{"formula": "α-cristobalite SiO2(101) surface with 4.9 single silanol groups/nm²", "case": "reaction O-AlEt2* + H2O2 → O-AlEt(OOH)* + C2H6 (co-reactant's ligand exchange; following O-H* + AlEt3 → O-AlEt2* + C2H6; the grafted Al is bonded to one O and one OH of the surface), 1.63 nm² supercell", "xc": "transition-state theory on HSE06-D3(BJ)//r²SCAN+rVV10 with a ωB97M-V cluster correction", "remark": "r2SCAN+rVV10 missed its lab check on barriers", "log10 of the rate of crossing the barrier in s⁻¹ (from the gas at 1 Torr, per free site, 100 °C)": -0.1, "log10 of the rate of crossing the barrier in s⁻¹ (from the gas at 1 Torr, per free site, 200 °C)": -0.1, "log10 of the rate of crossing the barrier in s⁻¹ (from the gas at 1 Torr, per free site, 300 °C)": 0.0, "log10 of the rate of crossing the barrier in s⁻¹ (from the gas at 1 Torr, per free site, 400 °C)": 0.1, "log10 of the rate constant of crossing the barrier in s⁻¹ (from the adsorbed state, 100 °C)": 1.3, "log10 of the rate constant of crossing the barrier in s⁻¹ (from the adsorbed state, 200 °C)": 3.7}